1. Hf2NbZn2 in C2/m: r2SCAN bare conduction-electron plasma energy Ep 3.39 eV, smallest principal Drude plasma energy ħω_p 2.77 eV, lowest volume plasmon energy Ep 17.39 eV, localized surface plasmon resonance quality factor −ε1/ε2 at 633 nm 0.05, opaque-surface solar absorptance α_sol 40 %, visible light transmission (VLT) through a 10 nm film 22 %
2. Al5BaPdPt in Imm2: r2SCAN bare conduction-electron plasma energy Ep 4.74 eV, smallest principal Drude plasma energy ħω_p 3.91 eV, lowest volume plasmon energy Ep 12.85 eV, localized surface plasmon resonance quality factor −ε1/ε2 at 633 nm 0.26, opaque-surface solar absorptance α_sol 39 %, visible light transmission (VLT) through a 10 nm film 29 %
3. LaPd4ZnAl2 in R-3m: r2SCAN bare conduction-electron plasma energy Ep 4.98 eV, smallest principal Drude plasma energy ħω_p 4.03 eV, lowest volume plasmon energy Ep 11.52 eV, localized surface plasmon resonance quality factor −ε1/ε2 at 633 nm 1.3, opaque-surface solar absorptance α_sol 31 %, visible light transmission (VLT) through a 10 nm film 42 %
4. CuIr2Ti3 in Cmmm: r2SCAN bare conduction-electron plasma energy Ep 3.43 eV, smallest principal Drude plasma energy ħω_p 2.93 eV, lowest volume plasmon energy Ep 14.49 eV, opaque-surface solar absorptance α_sol 44 %, visible light transmission (VLT) through a 10 nm film 26 %, spectral extent of optical hyperbolicity 0.00 eV
5. TiYZn2 in P4/mmm: r2SCAN bare conduction-electron plasma energy Ep 2.89 eV, lowest volume plasmon energy Ep 13.82 eV, opaque-surface solar absorptance α_sol 47 %, visible light transmission (VLT) through a 10 nm film 28 %, avg. Im ε_inter for λ from 800 to 2500 nm 30
6. Pt3Ge in Imma: r2SCAN bare conduction-electron plasma energy Ep 1.80 eV, lowest volume plasmon energy Ep 21.37 eV, opaque-surface solar absorptance α_sol 42 %, visible light transmission (VLT) through a 10 nm film 13 %, spectral extent of optical hyperbolicity 0.00 eV, avg. Im ε_inter for λ from 800 to 2500 nm 34
7. Ag4Ca3Pd2 in C2/m: r2SCAN bare conduction-electron plasma energy Ep 4.47 eV, smallest principal Drude plasma energy ħω_p 4.10 eV, lowest volume plasmon energy Ep 8.31 eV, localized surface plasmon resonance quality factor −ε1/ε2 at 633 nm 1.0, opaque-surface solar absorptance α_sol 34 %, visible light transmission (VLT) through a 10 nm film 48 %
8. GeInRh2 in Pmmn: r2SCAN bare conduction-electron plasma energy Ep 4.76 eV, smallest principal Drude plasma energy ħω_p 3.68 eV, lowest volume plasmon energy Ep 17.14 eV, localized surface plasmon resonance quality factor −ε1/ε2 at 633 nm 0.09, opaque-surface solar absorptance α_sol 43 %, visible light transmission (VLT) through a 10 nm film 31 %
9. AlAuBaSn2 in I4mm: r2SCAN bare conduction-electron plasma energy Ep 5.30 eV, smallest principal Drude plasma energy ħω_p 3.71 eV, lowest volume plasmon energy Ep 11.27 eV, localized surface plasmon resonance quality factor −ε1/ε2 at 633 nm 0.05, opaque-surface solar absorptance α_sol 39 %, visible light transmission (VLT) through a 10 nm film 25 %
10. AlCoFe2 in Immm: r2SCAN bare conduction-electron plasma energy Ep 6.01 eV, smallest principal Drude plasma energy ħω_p 5.62 eV, lowest volume plasmon energy Ep 17.75 eV, localized surface plasmon resonance quality factor −ε1/ε2 at 633 nm 0.03, opaque-surface solar absorptance α_sol 39 %, visible light transmission (VLT) through a 10 nm film 28 %
11. La3SiTe2 in Immm: r2SCAN+rVV10 bare conduction-electron plasma energy Ep 3.31 eV, smallest principal Drude plasma energy ħω_p 3.21 eV, lowest volume plasmon energy Ep 0.90 eV, optical transparency window width ΔE above the plasmon 0.01 eV, opaque-surface solar absorptance α_sol 65 %, visible light transmission (VLT) through a 10 nm film 48 %
12. InLuPd in P-62m: r2SCAN bare conduction-electron plasma energy Ep 4.06 eV, smallest principal Drude plasma energy ħω_p 3.31 eV, lowest volume plasmon energy Ep 6.82 eV, localized surface plasmon resonance quality factor −ε1/ε2 at 633 nm 0.12, opaque-surface solar absorptance α_sol 43 %, visible light transmission (VLT) through a 10 nm film 27 %
13. Ta4Rh5Ir4 in I4/m: r2SCAN bare conduction-electron plasma energy Ep 2.92 eV, smallest principal Drude plasma energy ħω_p 2.79 eV, lowest volume plasmon energy Ep 13.98 eV, opaque-surface solar absorptance α_sol 39 %, visible light transmission (VLT) through a 10 nm film 13 %, spectral extent of optical hyperbolicity 0.00 eV
14. Ag5Al5Sr2 in Amm2: r2SCAN bare conduction-electron plasma energy Ep 3.12 eV, smallest principal Drude plasma energy ħω_p 3.01 eV, lowest volume plasmon energy Ep 10.72 eV, localized surface plasmon resonance quality factor −ε1/ε2 at 633 nm 0.10, opaque-surface solar absorptance α_sol 40 %, visible light transmission (VLT) through a 10 nm film 20 %
15. ordered Ga0.7Al0.3 in C2/m: r2SCAN bare conduction-electron plasma energy Ep 11.40 eV, smallest principal Drude plasma energy ħω_p 10.68 eV, lowest volume plasmon energy Ep 14.23 eV, localized surface plasmon resonance quality factor −ε1/ε2 at 633 nm 3.4, opaque-surface solar absorptance α_sol 6 %, visible light transmission (VLT) through a 10 nm film 8 %
16. Al2MgY4Zn in R-3m: r2SCAN bare conduction-electron plasma energy Ep 2.87 eV, smallest principal Drude plasma energy ħω_p 2.76 eV, lowest volume plasmon energy Ep 12.95 eV, opaque-surface solar absorptance α_sol 46 %, visible light transmission (VLT) through a 10 nm film 20 %, spectral extent of optical hyperbolicity 0.00 eV
17. RuSb2Sc in P4/nmm: r2SCAN bare conduction-electron plasma energy Ep 4.97 eV, smallest principal Drude plasma energy ħω_p 3.18 eV, lowest volume plasmon energy Ep 17.83 eV, localized surface plasmon resonance quality factor −ε1/ε2 at 633 nm 0.14, opaque-surface solar absorptance α_sol 37 %, visible light transmission (VLT) through a 10 nm film 25 %
18. LaMg5Sn2 in Immm: r2SCAN bare conduction-electron plasma energy Ep 3.28 eV, smallest principal Drude plasma energy ħω_p 2.06 eV, lowest volume plasmon energy Ep 11.70 eV, localized surface plasmon resonance quality factor −ε1/ε2 at 633 nm 0.07, opaque-surface solar absorptance α_sol 39 %, visible light transmission (VLT) through a 10 nm film 21 %
19. IrLa8Zn2 in C2/m: r2SCAN bare conduction-electron plasma energy Ep 2.26 eV, smallest principal Drude plasma energy ħω_p 1.97 eV, lowest volume plasmon energy Ep 10.87 eV, localized surface plasmon resonance quality factor −ε1/ε2 at 633 nm 0.43, opaque-surface solar absorptance α_sol 35 %, visible light transmission (VLT) through a 10 nm film 21 %
20. CSbScY2 in P4/mmm: r2SCAN bare conduction-electron plasma energy Ep 4.27 eV, lowest volume plasmon energy Ep 15.26 eV, localized surface plasmon resonance quality factor −ε1/ε2 at 633 nm 0.03, opaque-surface solar absorptance α_sol 53 %, visible light transmission (VLT) through a 10 nm film 49 %, spectral extent of optical hyperbolicity 0.00 eV
21. AgLa3Ni in C2/m: r2SCAN bare conduction-electron plasma energy Ep 2.25 eV, smallest principal Drude plasma energy ħω_p 1.99 eV, lowest volume plasmon energy Ep 10.83 eV, localized surface plasmon resonance quality factor −ε1/ε2 at 633 nm 0.37, opaque-surface solar absorptance α_sol 38 %, visible light transmission (VLT) through a 10 nm film 27 %
22. Ga2TaZn in I-4m2: r2SCAN bare conduction-electron plasma energy Ep 4.76 eV, lowest volume plasmon energy Ep 16.10 eV, opaque-surface solar absorptance α_sol 51 %, visible light transmission (VLT) through a 10 nm film 28 %, spectral extent of optical hyperbolicity 0.00 eV, avg. Im ε_inter for λ from 800 to 2500 nm 14
23. Au6Zn in R-3m: r2SCAN bare conduction-electron plasma energy Ep 8.89 eV, smallest principal Drude plasma energy ħω_p 8.55 eV, localized surface plasmon resonance quality factor −ε1/ε2 at 633 nm 6.9, opaque-surface solar absorptance α_sol 16 %, visible light transmission (VLT) through a 10 nm film 59 %, spectral extent of optical hyperbolicity 0.00 eV
24. Ge7La3Rh2 in Cmmm: r2SCAN bare conduction-electron plasma energy Ep 3.75 eV, smallest principal Drude plasma energy ħω_p 2.44 eV, lowest volume plasmon energy Ep 14.21 eV, opaque-surface solar absorptance α_sol 42 %, visible light transmission (VLT) through a 10 nm film 22 %, spectral extent of optical hyperbolicity 0.00 eV
25. Au2GaZr in I4/mmm: r2SCAN bare conduction-electron plasma energy Ep 5.35 eV, smallest principal Drude plasma energy ħω_p 4.98 eV, lowest volume plasmon energy Ep 13.27 eV, localized surface plasmon resonance quality factor −ε1/ε2 at 633 nm 0.20, opaque-surface solar absorptance α_sol 38 %, visible light transmission (VLT) through a 10 nm film 22 %
26. Ag2BaZn in R-3m: r2SCAN bare conduction-electron plasma energy Ep 5.03 eV, smallest principal Drude plasma energy ħω_p 3.10 eV, lowest volume plasmon energy Ep 7.49 eV, localized surface plasmon resonance quality factor −ε1/ε2 at 633 nm 1.3, opaque-surface solar absorptance α_sol 31 %, visible light transmission (VLT) through a 10 nm film 49 %
27. HfRh2Yb in P4/mmm: r2SCAN bare conduction-electron plasma energy Ep 3.94 eV, smallest principal Drude plasma energy ħω_p 3.73 eV, lowest volume plasmon energy Ep 11.94 eV, localized surface plasmon resonance quality factor −ε1/ε2 at 633 nm 0.26, opaque-surface solar absorptance α_sol 41 %, visible light transmission (VLT) through a 10 nm film 36 %
28. Au3Sr2Zn6 in P-62m: r2SCAN bare conduction-electron plasma energy Ep 4.83 eV, smallest principal Drude plasma energy ħω_p 4.40 eV, lowest volume plasmon energy Ep 8.95 eV, localized surface plasmon resonance quality factor −ε1/ε2 at 633 nm 1.0, opaque-surface solar absorptance α_sol 25 %, visible light transmission (VLT) through a 10 nm film 28 %
29. YAg2Ga2 in P4/nmm: r2SCAN bare conduction-electron plasma energy Ep 5.65 eV, smallest principal Drude plasma energy ħω_p 5.12 eV, lowest volume plasmon energy Ep 11.82 eV, localized surface plasmon resonance quality factor −ε1/ε2 at 633 nm 0.64, opaque-surface solar absorptance α_sol 34 %, visible light transmission (VLT) through a 10 nm film 36 %
30. CaGe2NiPt in I-4m2: r2SCAN bare conduction-electron plasma energy Ep 5.03 eV, smallest principal Drude plasma energy ħω_p 4.98 eV, lowest volume plasmon energy Ep 15.58 eV, localized surface plasmon resonance quality factor −ε1/ε2 at 633 nm 0.29, opaque-surface solar absorptance α_sol 41 %, visible light transmission (VLT) through a 10 nm film 42 %
31. Ag4AlIn2 in Cm: r2SCAN bare conduction-electron plasma energy Ep 7.05 eV, smallest principal Drude plasma energy ħω_p 6.61 eV, lowest volume plasmon energy Ep 9.91 eV, localized surface plasmon resonance quality factor −ε1/ε2 at 633 nm 1.1, opaque-surface solar absorptance α_sol 19 %, visible light transmission (VLT) through a 10 nm film 19 %
32. Hf2Fe3Si in P63/mmc: r2SCAN bare conduction-electron plasma energy Ep 3.13 eV, smallest principal Drude plasma energy ħω_p 2.42 eV, lowest volume plasmon energy Ep 19.03 eV, opaque-surface solar absorptance α_sol 41 %, visible light transmission (VLT) through a 10 nm film 19 %, spectral extent of optical hyperbolicity 0.00 eV